First-principles data

compound  space group  system  theory  remark  result
AlBa2  No. 139  -  LDA  doubtful: it relaxed to a cell whose proportions differ from the given one's by over 8%  density of states N(E) averaged over approximately EF ± 0.2 eV 0.639 states/eV per atom; average electron speed at the Fermi level 4.942 10⁵ m/s
Mo2Ta  No. 227  -  HISS  -  density of states N(E) averaged over approximately EF ± 0.2 eV 0.535 states/eV per atom; Voigt–Reuss–Hill shear modulus 72.79 GPa; aggregate Young's modulus Y (VRH) 200.4 GPa; elastic stiffness constant C11 331.6 GPa; elastic stiffness constant C12 239.1 GPa; elastic stiffness constant C44 98.61 GPa
PdPt3Te4  No. 12  -  r2SCAN  -  density of states N(E) averaged over approximately EF ± 0.2 eV 0.518 states/eV per atom
AlO6Sr2Ti  No. 225  -  rSCAN  -  density of states N(E) averaged over approximately EF ± 0.2 eV 0.435 states/eV per atom
BiPSc2  No. 194  ε_biax = +0.5% in the (11-20) plane  OFR2  -  density of states N(E) averaged over approximately EF ± 0.2 eV 0.490 states/eV per atom; energy relative to the unstrained structure 0.463 meV/atom; average in-plane normal stress (+ tensile, − compressive) 0.582 GPa
CuO2SSi  No. 26  P = 2 GPa  r²SCAN+rVV10  -  density of states N(E) averaged over approximately EF ± 0.2 eV 0.294 states/eV per atom; degree of spin polarisation around EF -72.37 %
epsilon-Ti2N  P42/mnm  +1.5% uniaxial strain along [110], other dimensions held  WC  -  density of states N(E) averaged over approximately EF ± 0.2 eV 0.500 states/eV per atom
Co3GePdSi3  No. 146  -  HSE06  -  density of states N(E) averaged over approximately EF ± 0.2 eV 0.315 states/eV per atom
CuRh  No. 123  -  PBEsol  -  density of states N(E) averaged over approximately EF ± 0.2 eV 1.611 states/eV per atom; average electron speed at the Fermi level 3.002 10⁵ m/s; degree of spin polarisation around EF -12.47 %; largest on-site spin moment 0.335 μ_B; intraband plasma frequency ωp (isotropic average) 6.748 eV; ωp (basal plane) 7.169 eV
C3HfNb2  No. 164  -  HISS+SOC  -  density of states N(E) averaged over approximately EF ± 0.2 eV 0.204 states/eV per atom
NiAuIn2  P4/mmm  at 10 GPa  WC  -  density of states N(E) averaged over approximately EF ± 0.2 eV 0.285 states/eV per atom; average electron speed at the Fermi level 9.903 10⁵ m/s
CaCu5-type Pt5Sr  -  ε_biax = -1.2% in the (10-10) plane  TASK  -  density of states N(E) averaged over approximately EF ± 0.2 eV 0.518 states/eV per atom